{"compound": "4H-silicon carbide", "system": "Zn interstitial (Zn_i), 4H polytype, charge +2", "method": "HSE06 (partly with r²SCAN force constants) + T-matrix", "remark": "not checked against measurements; the defect's scattering is probably a little low; a weak resonance can come from the cell's size", "phonon frequency at the scattering resonance [THz]": 5.3}